DFT results

AcNi₂Sn₂ [P2₁/m] by DFT (r2SCAN) → shear modulus 30 GPa, Young's modulus 82 GPa